We ran r2SCAN+rVV10 on Tl₂BaSnTe₄ in No. 121 and found that its shear modulus is 8 GPa and its Young's modulus is 21 GPa.
When RuSi₂ in No. 64 is calculated with DFT-r2SCAN, the shear modulus is 123 GPa and the Young's modulus is 306 GPa.
We ran r2SCAN+U on Nb₂V₄O₉ in No. 2 and found that its shear modulus is 74 GPa and its Young's modulus is 194 GPa.
We ran r2SCAN+rVV10 on matlockite-type neodymium oxide chloride and found that its shear modulus is 43 GPa and its Young's modulus is 111 GPa.
When D019 ZrNi3 in P63/mmc is calculated with DFT-r2SCAN, the shear modulus is 78 GPa and the Young's modulus is 205 GPa.
When SmNi₂Si₂ in No. 139 is calculated with DFT-PBEsol, the shear modulus is 76 GPa and the Young's modulus is 193 GPa.
We ran DFT-r2SCAN on Ti₅Ge₃ in No. 193 and found that its shear modulus is 89 GPa and its Young's modulus is 220 GPa.
When GaAl4Sb5 in R3m is calculated with r2SCAN+rVV10, the shear modulus is 33 GPa and the Young's modulus is 82 GPa.
We ran r2SCAN+rVV10 on K₂(NO₃)(N₃) in No. 26 and found that its shear modulus is 14 GPa and its Young's modulus is 36 GPa.
When NaPd₃Hg₅ in No. 191 is calculated with DFT-r2SCAN, the shear modulus is 15 GPa and the Young's modulus is 41 GPa.
When MgIn₈Pb₂ in No. 139 is calculated with DFT-PBEsol, the shear modulus is 7 GPa and the Young's modulus is 21 GPa.
We ran r2SCAN+rVV10 on Mg₂Pd₂GeTe in No. 115 and found that its shear modulus is 29 GPa and its Young's modulus is 80 GPa.